Computed values

Q: What does LDA give for the (100) surface plane of Ru3Ir [Pmmn] (4.3 Å slab)?
A: The work function is 5.44 eV.

Task: estimate the HISS result for a sheet of LiCrBr4 [P2/m] (3 layers).
Answer: ionization potential 7.86 eV

Task: estimate the r²SCAN result for In3Ga3N4As2 [P3m1].
Answer: density of states within about 0.4 eV of the Fermi level 0.121 states/eV per atom

Q: What does r²SCAN give for a neutral Co-on-Ta antisite in TiTaCo2Al4 [Pmm2] (32-atom cell, from the pure elements)?
A: The defect formation energy is 0.06 eV.

Task: estimate the HSE06 result for the (11-20) surface plane of FeCo3Pd2 [P3m1] (5.2 Å slab).
Answer: density of states within about 0.2 eV of the Fermi level 0.301 states/eV per atom, spin polarisation near the Fermi level 8.67 % and largest spin moment on one atom 3.321 μB

Task: estimate the HSE06 result for the (111) surface plane of TiRh3 [Pm-3m] (13.2 Å slab).
Answer: work function 4.49 eV

Q: What does PET-OMat-S (machine-learned potential) give for P replacing Sn (P_Sn) in stannite Cu2ZnSnS4 (1 of 4 replaced)?
A: The substitution energy is 1.67 eV.

Q: What does vdW-DF-cx give for Fe4Co4SiGe3 [Pm]?
A: The net moment is 0.91 μB per atom.

Q: What does GGA-PBEsol give for Al substituting for In (site 1 of 3) in ScIn3GaN5 [R3m] (1 in 9)?
A: The calculated widest gap near the Fermi level is 0.598 eV and the calculated gap between filled and empty levels is 0.598 eV.

Q: What does r²SCAN give for the (100) surface of Ni3B [I-4] (8.3 Å film)?
A: The density of states within about 0.2 eV of the Fermi level is 0.826 states/eV per atom.

Q: What does HSE06 give for the (0001) surface plane of Au2Sb [P6_3/mmc] (8.6 Å slab) (remark: doubtful: it includes the strain energy of another functional's geometry)?
A: The surface energy is 1.01 J/m².

Measurements on Ru (P63/mmc) find a band gap of 0 eV (hexagonal, a metal, no gap).
Q: What does HSEsol give for hcp Ru?
A: The calculated band gap is 0.00 eV.